## Ga2MgS4 (P-42m)
r2SCAN meta-GGA results
average QTAIM charge of Mg: 1.68 e
average QTAIM charge of Ga: 1.33 e
average QTAIM charge of S: -1.08 e

## ordered BaTe0.5S0.5 (Pmmn)
r2SCAN+rVV10 results
average volume per atom: 37.8 Å³ per atom

## Ag3Pt2Zn4 (C2/m)
r2SCAN meta-GGA results
mean Bader basin volume V_Bader of Pt: 20.2 Å3
mean Bader basin volume V_Bader of Ag: 16.1 Å3
mean Bader basin volume V_Bader of Zn: 11.7 Å3

## Li10Mg4O9 (P42/nmc)
r2SCAN meta-GGA results
average volume per atom: 9.5 Å³ per atom

## Al2O8Sr3Zr (P-3m1)
r2SCAN meta-GGA results
∂Eg/∂p: 28.7 meV/GPa
theoretical volume deformation potential of the band gap aV: -3.27 eV
theoretical hydrostatic deformation potential of the lowest direct gap (dE/d ln V): -3.01 eV
K: 114 GPa

## Br5KMnPb (C2/c)
r2SCAN+U+rVV10 results
hole effective mass mh* at 4° from [001]: 0.78 m0
mh* along b: 8.9 m0
effective mass of holes at 4° to the bc-plane normal: 12 m0

## HgIn2Te2 (P21/m)
r2SCAN+rVV10 results
mean Bader basin volume V_Bader of Hg: 32.2 Å3
mean Bader basin volume V_Bader of In: 22.2 Å3
mean Bader basin volume V_Bader of Te: 37.1 Å3

## La2Cu2SnSi (P-6m2)
r2SCAN meta-GGA results
elastic constant C11: 144 GPa
elastic constant C12: 51.7 GPa
elastic constant C13: 59.4 GPa
elastic constant C33: 86.9 GPa
elastic constant C44: 43.5 GPa

## B2Rh2Zn (I4/mmm)
r2SCAN meta-GGA results
electric field gradient (EFG) Vzz at boron nuclei: -1.10 ×10²¹ V/m²
asymmetry parameter η of the B EFG tensor: 0.00
magnitude of the B quadrupole coupling constant: 1.08 MHz
highest NQR transition frequency for B: 0.541 MHz

## BaHgIn3 (I4mm)
r2SCAN meta-GGA results
average volume per atom: 29.4 Å³ per atom

## Br8CsNpTl2 (P2/m), 237Np Mössbauer spectrum
r2SCAN meta-GGA results
Np Mössbauer shift δ (w.r.t. NpAl2): -2 mm/s

## PtZr5 (Cmmm)
r2SCAN meta-GGA results
remark: metallic, and in good metals electrons carry most of the heat
bulk/shear modulus ratio: 3.29
P-wave velocity VP: 4.31 km s⁻¹
sound velocity vT (shear mode): 2.01 km s⁻¹
mean acoustic wave velocity: 2.26 km s⁻¹
TD: 243 K
lower limit of lattice thermal conductivity: 0.60 W/(m K)